DFT results

1. methanol adsorbed on clean Nb(110), associative (non-dissociative) adsorption at 0.81 nm⁻²: rev-vdW-DF2 (remark: at best metastable, as a reacted form is lower in r2SCAN+rVV10) shortest bond from adsorbate O to surface Nb 2.42 Å